Calculated properties

| Compound | Symmetry | Theory | Remark | Compression modulus [GPa] |
|---|---|---|---|---|
| Cu4RhFe | Amm2, #38 | DFT (PBEsol) | - | 185 |
| CdMgLa2 | P4/mmm, #123 | PET-OMat-S (machine-learned potential) | - | 37 |
| SnPdTi6 | Pm-3, #200 | PET-MAD-S 1.6 (machine-learned potential) | - | 117 |
| Zn2MgS2Se | P3m1, #156 | PET-OMat-S (machine-learned potential) | - | 59 |
| GaIrS | Pmn21, #31 | hybrid DFT (HSE06) | - | 146 |
| Y2MgN | P63/mmc, #194 | DFT (PBEsol) | - | 64 |
| ZnHfMg | P4/nmm, #129 | HISS | - | 70 |
| In6P5As | C222, #21 | PET-MAD-S 1.6 (machine-learned potential) | - | 63 |
| NiSiGe | F-43m, #216 | DFT (PBEsol) | - | 139 |
| CaIrRuGe2 | I-4m2 | PET-OMat-S (machine-learned potential) | - | 111 |
| CdZnMg2O4 | I-4, #82 | DFT (PBEsol) | - | 121 |
| Hg2Cd2SSeTe2 | Amm2, #38 | Stillinger-Weber (force field) | - | 48 |
| AlNaP2Se6 | C2, #5 | rVV10 | - | 26 |
| CuBaAs | P-6m2, #187 | DFT (PBEsol) | - | 59 |
| Sr2CN2BrI | Cm, #8 | PET-MAD-S 1.6 (machine-learned potential) | - | 28 |
| In4Ag4Sr3Ba | Pm, #6 | PET-OMat-S (machine-learned potential) | - | 36 |
| Cd3Mg3Se5Te | P3m1, #156 | vdW-DF2 | - | 38 |
| InLuB2O6 | R-3, #148 | PET-OMAD-S (machine-learned potential) | - | 136 |
| Al9CuAg2 | P-3m1, #164 | PET-OMat-S (machine-learned potential) | - | 76 |
| Cd5Au | P-62m, #189 | vdW-DF-C09 | - | 97 |
| Co5Zr | F-43m, #216 | MACE-MPA-0 (machine-learned potential) | - | 184 |
| CuInSn | P4/nmm | PET-OMat-S (machine-learned potential) | - | 57 |
| Ga4HgAs4Se | R3m, #160 | DFT (PBEsol) | - | 65 |
| Al3InSb2Bi2 | Fmm2, #42 | PET-OMat-S (machine-learned potential) | - | 41 |
| SnZrNbWS8 | P-1, #2 | SevenNet-l3i5 (machine-learned potential) | - | 36 |
| HfAg2Cl6 | R-3, #148 | PET-MAD-S 1.6 (machine-learned potential) | - | 16 |
| Nb3AsP2 | P-6m2, #187 | hybrid DFT (HSE06) | - | 196 |
| CoCu7 | Fm-3m | PET-OMat-S (machine-learned potential) | not the ground state | 147 |
| B5N3PAs | Imm2 | PET-OMat-S (machine-learned potential) | - | 230 |
| Mo2Se3Te | P-6m2, #187 | PET-OMAD-S+D3(BJ) (machine-learned potential) | - | 71 |
| ZnN6 | C2 | PET-MAD-S 1.6 (machine-learned potential) | - | 19 |
| YIn3Sb2Te6 | Cm, #8 | DFT (r2SCAN) | - | 20 |